low-density amorphous structure of InGaZnO4 at 5.24 grams per cubic centimetre, O atom (bonded to 1 In and 2 Ga; 3.19 Å from the defect) at interstitial H (charge -1; as H on metal; nearest metals Ga at 1.5 Å, Zn at 2.7 Å, Ga at 2.8 Å, Ga at 3.0 Å and In at 3.0 Å) by r²SCAN (remark: not checked against measurements; a learned potential made the glass; usually not the lowest form at this charge; without the cell's charged background, about 0.2 eV higher per unit of positive charge; with the core hole its sign may differ) => initial-state oxygen 1s core-electron binding energy minus its mean value in the film without defects -0.08 eV, initial-state O 1s core-level binding energy shift relative to the same atom in the defect-free structure -0.18 eV
SiC (P63mc), interstitial H at the C core of the basal 90° Shockley partial, 4H polytype, Burgers vector 1/3⟨1-100⟩, line along ⟨11-20⟩, glide plane (0001), core structure: glide set, with the double-period reconstruction, one defect per 12.3 Å of line by r²SCAN => d_min(H–X) in bulk, X = any neighboring atom, charge state +1 1.11 Å, net charge on the hydrogen atom from Löwdin population analysis, for the bulk defect with total charge +1 0.27 e
bare TiN(100) slab, reaction Ru(tmm)(CO)3 → Ru(tmm)(CO)2* + CO* (Ru(tmm)(CO)3 = tricarbonyl(trimethylenemethane)ruthenium) at a full inhibitor layer of butyltrihydroxysilane (bound by Si(nBu)(OH)3 → SiC4H11O3* + ½ H2; 5.6 per nm²), less one molecule per cell,, surface cell area 1.78 nm², p = 10 Pa by transition-state theory on rev-vdW-DF2//r2SCAN+rVV10 (remark: not checked against measurements; from a constrained structure, not a true saddle; with estimated vibrations) => common logarithm of the forward reaction rate coefficient (per second, from the adsorbed state) at 250 °C -58.9
P42/nmc tetragonal Hf0.5Zr0.5O2 containing 6.25% tin on the metal sites, in-plane cell vectors of the polar phase's (001) plane scaled by -2% biaxial strain, own orientation of lowest energy, one special quasi-random Hf15Zr15Sn2O64 cell by r²SCAN (remark: the same calculation in r2SCAN+rVV10 missed its lab check; the tetragonal cell is distorted, and is tetragonal only on average) => εr^S (static, mean) 37.0, total (electronic + ionic) out-of-plane dielectric constant at fixed strain, with the fourfold axis normal to the film 17.7, smallest principal component of the clamped static dielectric tensor 17.7, second-largest principal static permittivity at constant strain 44.9, ε_max^S (static, largest principal value) 48.5
α-Ga2O3 (R-3c), interstitial Mo by r2SCAN with HSE06 band edges (remark: a lower state may be missing; an unsure finite-size correction; the guest may have taken a host atom's site) => zero-phonon line (ZPL) for electron capture at q = +5 2.72 eV, Franck–Condon relaxation energy on electron trapping by the +5 charge state 1.02 eV, mean phonon energy Eph for capture of an electron by the +5 charge state 81 meV, lower limit on the Huang–Rhys factor for electron capture by a center of charge +5 12.6, classical electron capture barrier for charge state +5 0.71 eV, full width at half maximum of the emission band at 300 K for electron capture at charge +5 0.71 eV
copper (Cu) (Fm-3m), interstitial N paired with Ti substituting for Cu, 108-atom host supercell by PBEsol on rescaled r2SCAN geometries (remark: not checked against measurements) => binding energy of the lowest-energy configuration found (positive = attractive) 1.411 eV
NiSi2, (132) surface, fluorite structure, unreconstructed, terrace ending in a whole Si-Ni-Si layer, vicinal to (111), lowest-energy edge termination in PBEsol at midway chemical potentials, whose least coordinated atom is Si with 5 neighbours, stoichiometric by RPBE on rescaled PBEsol geometries (remark: not checked against measurements) => work function Φ 4.7 eV
the reaction Ru(hfac)2* + H* → Ru(hfac)* + Hhfac* on Ru(0001), Hhfac: hexafluoroacetylacetone (enol), hfac: hexafluoroacetylacetonate by optB88-vdW//rev-vdW-DF2 (remark: this method puts whole depositions too far uphill) => ΔrE for separately adsorbed species 0.87 eV
a-Si3N4 with 4.3 NH2/nm² and 4.3 NH/nm², reaction OctPO3H2 → C8H18O3P* + H* (by O-H scission, opening one of the surface's Si-N bonds; OctPO3H2 = octylphosphonic acid), A = 2.33 nm² per cell by r2SCAN+rVV10 (remark: one patch of a glass that a learned potential made; the slab has a lower form) => H–N separation at the saddle point for the bond that forms 1.01 Å, O–Si separation at the saddle point for the bond that forms 1.71 Å, dTS(O–H) of the bond cleaved in the reaction 2.16 Å, dTS(N–Si) of the bond cleaved in the reaction 2.49 Å, lower bound on the magnitude of the imaginary vibrational frequency at the transition state 148 cm-1
gaseous Mo(NtBu)H2, name: (tert-butylimido)dihydridomolybdenum by PBE0-D3(BJ)//ωB97X-D3(BJ) (remark: not checked against measurements) => vertical ionization energy 8.21 eV, adiabatic ionization potential 6.73 eV, vertical electron affinity 0.61 eV, adiabatic electron affinity (EA_a) 1.04 eV, anion VDE 1.69 eV
TiO2 in the rutile structure with Ti partially replaced by In and V (1 and 1, respectively, in 8 formula units), minimum-energy configuration among those examined, no residual stress, sp. gr. P1, rutile parent-cell axes (a ≤ b) by LDA (remark: not checked against measurements; the cell is polar, so this may be a frozen ferroelectric's response; undoped rutile TiO2 comes out much too soft; includes local shifts around the defects) => ionic polarisation (point-charge model, formal valences) 15.4 μC/cm²
RuCl(CO)2 on Ru/Si-terminated RuSi(110) (CsCl prototype) by rev-vdW-DF2 => nearest-neighbour Ru_ads–Si_surf distance 2.30 Å, shortest bond from adsorbate Ru to surface Ru 2.80 Å, nearest-neighbour C_ads–Ru_surf distance 2.10 Å, nearest-neighbour Cl_ads–Ru_surf distance 2.48 Å, longest Ru–C bond in the adsorbed species 2.00 Å, longest C–O bond in the adsorbed species 1.18 Å
first transition state in the aqueous cleavage of the Ge-N bond of Ge(OH)3-NHGe(OH)3 (a cluster model of the oxidised surface of a nitride of Ge) by HCl, 3 further explicit waters, etchant at 1 mol/L, its parts already together, associative path; at this point: Ge-Cl forms by B3LYP-D4/C-PCM => r(Ge–N_leaving) 1.926 Å, magnitude of the imaginary vibrational frequency 78 cm-1, d(Ge–Cl) of the forming bond 2.800 Å, attack angle relative to the bond to the leaving group 81 deg
a-InGaZnO (In:Ga:Zn = 4:1:1), O atom (neighbours In at 2.03 Å (which has 5 O), In at 2.09 Å (5 O), In at 2.19 Å (6 O); 2.68 Å from the defect) at an O vacancy (charge +2; the missing O was bonded to 3 In and 1 Ga; nearest metals Ga at 2.1 Å, In at 2.5 Å, In at 2.5 Å, In at 2.6 Å and Zn at 2.8 Å) by r²SCAN (remark: not checked against measurements; a learned potential made the glass; without the cell's charged background, about 0.2 eV higher per unit of positive charge; with the core hole its sign may differ) => initial-state oxygen 1s core-electron binding energy minus its mean value in the film without defects -0.06 eV, initial-state O 1s core-level binding energy shift relative to the same atom in the defect-free structure 0.63 eV
(2×1) reconstruction of clean Si(001), band of the P-H stretch of PH2 bonded to Si (2 modes per cell) at the reacting site after the step PH3(g) → PH2* + H* (at the two atoms of one dimer (bare Si and bare C)), in-plane cell area of 2.4 nm² by r2SCAN+rVV10 (remark: not checked against measurements; this method's intensities are noisy on Si and Ge, and weak ones by twofold or more; the product may have lower forms) => IIR per cell (E ⊥ surface) 2.4 km/mol
nitrided SiO2 on the 4H-SiC{0001} faces, Si atom (bonded to 1 H at 1.75 Å and 3 C at 1.82 to 1.86 Å; bonded to the added H; 6.0 Å into the 4H-SiC from the interface at the Si face (0001) of 4H-SiC) at interstitial H (charge +1; 4.5 Å into the 4H-SiC from the interface at the Si face (0001) of 4H-SiC) in a stack by r2SCAN ΔSCF on HSE06 geometries (remark: atoms' shifts narrowly missed their lab check; one small model of the interface; the frozen core made Si's shifts 12% too large in test molecules) => Si 2p chemical shift relative to the same atom in the absence of the defect 1.07 eV
AlMe2Cl adsorbed on hydroxylated monoclinic HfO2(-111), with 2.3 terminal OH, 2.3 bridging OH and 2.3 H2O per nm², coverage 0.76 per nm², intact by RPA+rSE@PBEsol//r2SCAN+rVV10 (remark: not checked against measurements; counts from the monomer, though the vapour can be largely dimers; a bond of the surface opens) => binding energy to the surface (negative if bound) -2.13 eV
CH2CCH* → CH2* + CHC* step on the Si-terminated IrSi(011) surface, indexed with b < a < c by rev-vdW-DF2 => C–C separation in the transition state of the bond undergoing scission 1.93 Å, absolute value of the transition-state imaginary frequency, frozen slab 464 cm-1, q_Bader(ads) at the TS -1.42 e, ZPE correction to Ea,fwd -0.10 eV
isolated neutral Mn–Ta diatomic system, pair energy minus the sum of the isolated-atom energies, lowest state found by scalar-relativistic LDA (remark: not checked against measurements; lacks spin-orbit coupling, which matters here) => interaction energy at a separation of 1 Å 114.2 eV, interaction energy at a separation of 1.1 Å 63.68 eV, interaction energy at a separation of 1.2 Å 33.68 eV, interaction energy at a separation of 1.3 Å 15.83 eV, interaction energy at a separation of 1.4 Å 5.457 eV, interaction energy at a separation of 1.5 Å -0.313 eV
amorphous SiO2 with 4.1 Si-CH3 per nm², band of the antisymmetric C-H stretch of CH3 bonded to Si (11 modes per cell), in-plane cell area of 1.5 nm² by PBEsol (remark: not checked against measurements; one small patch, and a learned potential made the glass; rough, from few k-points) => in-plane infrared intensity Ix + Iy per cell 44 km/mol
adlayer of EtCp on Al-terminated RuAl(100), in-plane cell area 1.07 nm² by rev-vdW-DF2 => φ (coverage 0.9 nm⁻²) 3.40 eV, layer-averaged Bader charge of the adsorbates at a surface density of 0.9 nm⁻² -0.84 e, φ (coverage 1.9 nm⁻²) 3.40 eV, layer-averaged Bader charge of the adsorbates at a surface density of 1.9 nm⁻² -0.82 e, φ (coverage 2.8 nm⁻²) 3.54 eV, layer-averaged Bader charge of the adsorbates at a surface density of 2.8 nm⁻² -0.79 e
amorphous Al2O3 with 7.2 F per nm², reaction Al(CH3)* + F* + Al(CH3)3(g) → Al(CH3)2* + AlF(CH3)2(g) at a top Al atom (originally bonded to 2 O and 2 F), 1.11 nm² cell by rev-vdW-DF2//r2SCAN+rVV10 (remark: not checked against measurements; a state may be metastable; one patch of a glass that a learned potential made; the surface is metastable, as it has a lower form) => reaction energy of the ligand uptake step 0.18 eV
the gas-phase addition WO2Cl2 + SiH4 → WO(SiH3)(OH)Cl2 by r2SCAN-D4//ωB97X-D3(BJ) (remark: not checked against measurements) => enthalpy of activation at 298 K (singlet pathway, from separated reactants) 151.6 kJ mol⁻¹
reactant complex of the gas-phase oxidative addition Ir(C2H4)Cp + HCl → IrH(C2H4)CpCl, spin multiplicity 1 by ωB97M-V//ωB97X-D3(BJ) (remark: not checked against measurements) => enthalpy at 298 K with respect to the infinitely separated reactants -51.6 kJ mol⁻¹
gas-phase reaction SiClBrI2⁻ → SiClBrI⁻ + I by ωB97M-V//ωB97X-D3(BJ) (remark: not checked against measurements) => 0 K dissociation energy 1.29 eV
gas-phase dissociative electron attachment e⁻ + HiPr-amd → iPr-amd + H⁻, parent molecule: N,N'-diisopropylacetamidine by r2SCAN-D4//ωB97X-D3(BJ) (remark: not checked against measurements) => thermodynamic threshold energy at 0 K 3.17 eV
(2×2) phase of fcc-site O on Ir(111) at 1/4 ML coverage, I atom (bonded to Si) of intact adsorbed SiH2I2, adsorbed at an areal density of 0.98/nm² by r2SCAN ΔSCF on r2SCAN+rVV10 geometries (remark: not checked against measurements; at best metastable, as a reacted form is lower; a charge-transfer final state, so the main line may lie higher) => I 3d5/2 core-level shift (CLS) from I bound to Si in gas-phase SiH2I2 after conversion to the vacuum scale by adding the adsorbate-free surface's work function -2.58 eV, I 3d5/2 final-state shift (screening part only) vs. Si-bonded I in SiH2I2(g), after adding the adsorbate-free surface work function -1.98 eV
thermal atomic layer deposition of Mo on Mo(110) from MoO2Cl2 and Zn(C2H5)2, with MoO2Cl2 dosed first, doses: 10 Pa for 2 s then 100 Pa for 10 s, with 5 s purges by a mean-field microkinetic model on optB88-vdW//rev-vdW-DF2 (worse than guessing on published processes) (remark: this model missed its lab check; saturation is unsure, as dense layers rebuild the surface; no growth of Mo, with solid C favoured; that may be false, as this functional puts deposition too far uphill) => net areal density of Mo atoms added per cycle at 100 °C 0.00 atoms/nm², net areal density of Mo atoms added per cycle at 200 °C 0.00 atoms/nm², net areal density of Mo atoms added per cycle at 300 °C 0.00 atoms/nm²
cobalt metal (Co) (P63/mmc), uniaxial tension along [2-1-10] superimposed on a constant hydrostatic pressure of 4 GPa, other stress components relaxed, stress and strain relative to the hydrostatic state by PBEsol => magnetic moment per 2-atom cell at 0% tensile strain 3.12 μB, magnetic moment per 2-atom cell at 1% tensile strain 3.12 μB, magnetic moment per 2-atom cell at 2.5% tensile strain 3.13 μB, magnetic moment per 2-atom cell at 5% tensile strain 3.15 μB, magnetic moment per 2-atom cell at 6.2% tensile strain 3.16 μB, magnetic moment per 2-atom cell at 7.5% tensile strain 3.18 μB
amorphous In-Ga-Zn oxide (In:Ga:Zn = 1:1:4), O atom (neighbours Zn at 1.91 Å (which has 5 O), Zn at 1.96 Å (4 O), In at 2.06 Å (5 O); 2.45 Å from the defect) at interstitial H (charge 0; as H on metal; nearest metals Zn at 1.7 Å, Zn at 2.0 Å, Zn at 3.0 Å, Zn at 3.2 Å and In at 3.3 Å) by HSE06 on r2SCAN geometries (remark: a learned potential made the glass; the structure isn't a minimum in HSE06; this form is never the stable one in HSE06) => s-projected atomic spin population (PAW sphere) 0.004 electrons, p component of the local spin magnetization in the PAW sphere 0.065 electrons
a-InGaZnO (In:Ga:Zn = 2:1:1), O atom (bonded to 2 In and 1 Zn; 2.59 Å from the defect) at an O vacancy holding one H (charge +1; as H on metal; the missing O was bonded to 3 In and 1 Zn; nearest metals Zn at 1.9 Å, In at 2.2 Å, In at 2.4 Å, In at 2.6 Å and In at 3.5 Å) by HSE06 on r2SCAN geometries (remark: such values missed their lab check; a learned potential made the glass) => C_Q (e²qQ/h) of ¹⁷O 5.13 MHz
amorphous In-Zn mixed oxide with a molar In-to-Zn ratio of 1:2, Zn atom (bonded to 4 O; 2.45 Å from the defect) at interstitial H (charge +1; as a hydroxyl; nearest metals Zn at 2.3 Å, Zn at 2.4 Å, In at 2.4 Å, Zn at 2.4 Å and In at 2.8 Å) by HSE06 on r2SCAN geometries (remark: such values missed their lab check; a learned potential made the glass) => zinc-67 quadrupolar coupling C_Q -28.5 MHz